First-principles data

Crystal  Space group  Theory  net spin moment [μB per atom]
FeRhO4  Imm2  DFT-r2SCAN  0.14